Simulation summary

Formula; Space group; Case; Theory; Remark; Result; expt.
Sn2HgS3; I4/mmm; (100) face, slab thickness = 8.1 Å; HSE06; doubtful: it includes the strain energy of another functional's geometry; specific surface energy -0.06 J/m^2; -
ZrNbSi2Bi2; P4mm; -; r²SCAN; -; mean atomic volume 20.6 Å³ per atom; -
Ta2WGe3Si3; C2; (001) surface, 19.8 Å film; r²SCAN; -; "average distance from each atom to its closest neighbor 2.554 Å; z_max − z_min of the slab's atomic positions 18.15 Å; shortest interatomic distance 2.485 Å"; -
α-Ga2O3; R-3c; Au substituting for Ga, 25% Au; LDA; -; "net magnetic moment of the simulation cell (spin only) 1.987 Bohr magnetons; largest local spin magnetic moment μ_spin 0.854 Bohr magnetons"; -
La2Sn2O7; Fd-3m; Lu substituting for La, 1 in 8; r2SCAN+SOC; -; "calculated maximum gap around the Fermi energy 3.512 eV; calculated energy separation between the highest filled and lowest empty states 3.512 eV"; undoped La2Sn2O7 (cubic, Fd-3m): optical gap = 3.93 eV (hydrothermal powder, 13 nm crystallites, from absorption edge, UV-vis diffuse reflectance)
Hf2Pd9Sn; P4/mmm; neutral Hf vacancy, 24-site supercell; r2SCAN+SOC; -; density of states within about 0.4 eV of the Fermi energy 0.555 states/eV per atom; -
L12 titanium trialuminide; Pm-3m; Nb substitutional on Ti, 1 of 8 replaced; AM05; -; density of states within about 0.4 eV of the Fermi energy 0.567 states/eV per atom; -
LaY5N6; C2/m; Sc substitutional on Y (site 2 of 3), 1 of 20 replaced; PET-MAD-S 1.6 (machine-learned potential); -; substitution energy E_sub 0.14 eV; -
In5P4As; R-3m; -; PET-MAD-S 1.6 (machine-learned potential); -; "C44 47.70 GPa; Poisson's ratio (Voigt–Reuss–Hill average) 0.260; longitudinal wave velocity of the polycrystalline aggregate 4.636 km/s; aggregate shear-wave velocity VS 2.640 km/s; Debye characteristic temperature from elastic data 315.8 K"; -
RbK2LaBr6; R3; Y substitutional on La, 1 of 4 replaced; PBEsol; -; substitution energy E_sub 0.24 eV; -
Ga2GeTe; I-42d; (110) face, slab thickness = 8.4 Å; PET-MAD-S 1.6 (machine-learned potential); -; specific surface energy 0.62 J/m^2; -
Zr4SnSe10; -; two-dimensional structure; r²SCAN; -; "a 3.812 Å; b-axis lattice constant 33.19 Å; thickness excluding van der Waals radii 3.476 Å"; -
Ba2Sc2O2Te3; C2/m; -; TPSS; doubtful: it includes the strain energy of another functional's geometry; formation enthalpy -2.25 eV per atom; -
Yb2CoNi3Si4; C222; -; AM05; 4f moments left out; "density of states within about 0.4 eV of the Fermi energy 0.636 states/eV per atom; spin polarization ratio near the Fermi energy 0.58 %; largest local spin magnetic moment μ_spin 0.118 Bohr magnetons"; -
RbMnO4; Pnma; Tc substituting for Mn, 1 in 4; r2SCAN-L; -; substitution energy E_sub -1.26 eV; -
Hf2ZrNbN4; Pmm2; neutral Nb antisite on the Hf site (site 2 of 2), 32-site supercell; TASK; -; density of states within about 0.4 eV of the Fermi energy 0.293 states/eV per atom; -
Nb2Co3Sn; -; (10-10)-oriented slab, around 9 Å in thickness, indices relative to the ordered structure's axes, outermost Co exchanged for Ni; HSE06; -; calculated E_gap 0.00 eV; -
B5N4P; I-4; -; HSE06; -; formation enthalpy -0.75 eV per atom; -
PtPdNi2; Cm; neutral Pd vacancy, 36-atom cell; r2SCAN+rVV10; -; "density of states within about 0.4 eV of the Fermi energy 0.919 states/eV per atom; spin polarization ratio near the Fermi energy -62.63 %; net magnetic moment of the simulation cell (spin only) 21.02 Bohr magnetons; largest local spin magnetic moment μ_spin 1.042 Bohr magnetons"; -
CdHg2Se2Te; Cmc2_1; (110) face, slab thickness = 13.2 Å; r2SCAN+D3(BJ)-ATM; -; E_vac − E_CBM 4.60 eV; -
CoAuIn3; P3m1; (11-20) surface, 4.5 Å film; r2SCAN+rVV10; -; density of states within about 0.2 eV of the Fermi energy 0.752 states/eV per atom; -
CdHgZn2S4; I-4; -; PBEsol; -; "longitudinal wave velocity of the polycrystalline aggregate 4.343 km/s; aggregate shear-wave velocity VS 2.124 km/s; Debye characteristic temperature from elastic data 253.7 K"; -
CsRbLi2Se2; P4mm; neutral Cs vacancy, 48 atoms per supercell, pure elements as reference; LDA; doubtful: it includes the strain energy of another functional's geometry; E_form 2.94 eV; -
Ti2VSi2Ge; Cmmm; (100) surface, 10.6 Å film; r²SCAN; -; work function Φ 4.06 eV; -